DFT results

| compound | space group | case | method | remark | result |
|---|---|---|---|---|---|
| Al5YN6 | P2/m | - | PET-MAD-S 1.6 (machine-learned potential) | - | formation energy -1.39 eV/atom |
| perovskite MnCaO3 (100) surface | Pnma | film thickness 7.9 Å | DFT-LDA | not the ground state | total magnetic moment per atom 0.60 μB/atom |